{"compound": "amorphous In-Ga oxide (In:Ga = 1:2)", "system": "O atom (bonded to 1 In and 3 Ga at 1.90 to 2.15 Å), defect-free, quenched sample 7", "method": "HSE06 on r²SCAN geometries", "remark": "such values missed their lab check; a learned potential made the glass; the sign means little, as η is near 1", "¹⁷O quadrupole coupling constant (C_Q) [MHz]": -3.57}
{"compound": "Si(100)-(2×1), with one H on each dimer atom", "system": "band of the bend of SiH bonded to three Si (2 modes per cell) at the reacting site after the step Si-H* + MoO2Cl2 → Si-MoO2Cl* + HCl, 1.2 nm² cell", "method": "r²SCAN+rVV10", "remark": "not checked against measurements; the product may have lower forms", "out-of-plane IR intensity per cell [km/mol]": 0.2}
{"compound": "uncovered (110) face of molybdenum", "system": "surface Mo atom (bonded to 10 Mo, and to C of the adsorbate; 0.1 Å above the adsorbate-free surface's top heavy atom) beside intact adsorbed HCHO, coverage 0.89 × 10¹⁴ cm⁻²", "method": "RPBE ΔSCF on r²SCAN+rVV10 geometries", "BE(Mo 3d5/2) relative to the Fermi edge with single-line experimental calibration [eV]": 227.76, "Mo 3d5/2 binding energy shift relative to the substrate peak [eV]": -0.14}
{"compound": "the reaction CoH(PF3)4* → Co(PF3)4* + H* on Co/Si-terminated CoSi(100) precovered with 10.2 H per nm²", "system": "1.56 nm² cell", "method": "harmonic transition-state theory on optB88-vdW//rev-vdW-DF2", "remark": "the same calculation in rev-vdW-DF2 missed its lab check on clean surfaces' barriers; the barrier may be too high, as the path starts above the reactants' lowest state; no saddle, and the path may rise further; may be too fast, as any rise to the separated fragments isn't counted", "log10 of the forward rate constant in s⁻¹ at 200 °C": 7.2, "log10 of the forward rate constant in s⁻¹ at 300 °C": 8.0, "log10 of the forward rate constant in s⁻¹ at 400 °C": 8.7, "log10 of the reactive sticking probability at 300 °C, assuming no blocking by the layer": -3.0}